DFT-r2SCAN gives WSiC$_2$ in P6$_3$mc, #186 a density of 9.47 g/cm³, an energy above competing phases of 413 meV/atom and a cohesive energy of 6.79 eV/atom.
DFT-HSE06 gives Sr$_2$CuNb$_5$O$_{10}$ in Pma2, #28 a calculated least direct gap of 2.17 eV.
DFT-r2SCAN predicts that Be$_4$B$_6$O$_{12}$Se in I$\bar{4}$3m, #217 has a shear modulus of 140 GPa and a Young's modulus of 342 GPa.
In the lab, Co3B (amorphous) shows a Young's modulus of 176.5 GPa (293 K). DFT-r2SCAN predicts that Co$_3$B (tricobalt boride) in Cmcm, #63 has a shear modulus of 108 GPa and a Young's modulus of 282 GPa.
r²SCAN+rVV10 predicts that the (20-1) surface of (S4)(S6)(As4O6)2 in Cm has a surface energy of 0.13 J/m².
r²SCAN+rVV10 gives Li$_3$AgPb$_2$Te$_4$ in P3m1, #156 a bulk modulus of 39 GPa.
DFT-r2SCAN gives FrH (francium hydride) in Fm$\bar{3}$m, #225 a net magnetic moment of 0.00 μB per atom.
Boltzmann equation in PET-MAD, on a structure that the potential relaxed and DFT didn't gives ordered PtSe$_{0.5}$S$_{0.5}$ in P$\bar{4}$m2, #115 (temperature: 300) a share of the lattice thermal conductivity that is tunnelling between modes at 300 K by the Boltzmann equation in a learned potential of 0.04 %, a share of the heat-carrying phonons' scattering that is by four-phonon collisions at 300 K by the Boltzmann equation in a learned potential of 7.2 %, a free path beyond which half of the heat is carried at 300 K by the Boltzmann equation in a learned potential of 207.3 nm, a lattice thermal conductivity along a at 300 K by the Boltzmann equation in a learned potential of 50.82 W/(m K), a lattice thermal conductivity along b at 300 K by the Boltzmann equation in a learned potential of 50.82 W/(m K) and a lattice thermal conductivity along c at 300 K by the Boltzmann equation in a learned potential of 39.20 W/(m K).
DFT-r2SCAN gives the (120) surface of PdPt3S4 in P42/m a surface energy of 1.00 J/m².
DFT-r2SCAN gives As1 Ga1 Ir1 O3 Sr2 in P4/nmm, #129 a formation energy of -2.07 eV per atom.
DFT-r2SCAN predicts that MnCoAs in F$\bar{4}$3m, #216 has a net magnetic moment of 1.00 μB per atom.
In experiments on CuGe2P3 (phase not stated), the thermal conductivity is 3.76 W/(m K) (300 K). DFT-r2SCAN predicts that CuGe$_2$P$_3$ in Cc, #9 (temperature: 300) has a lattice thermal conductivity along c at 300 K by the Boltzmann equation in r2SCAN of 37.22 W/(m K).
r²SCAN+rVV10 predicts that the (111) surface of K2NaGaH2F4 in I4/mmm has a surface energy of 0.47 J/m².
r²SCAN+rVV10 predicts that IrSn$_2$ in Fm$\bar{3}$m, #225 has a net magnetic moment of 0.00 μB per atom.
DFT-HSE06 predicts that CuSbTeSe in Pnma, #62 has a volume of 26.9 Å³ per atom.
DFT-r2SCAN predicts that Zn$_3$NF$_3$ in Pm$\bar{3}$m, #221 has a formation energy of -1.66 eV per atom.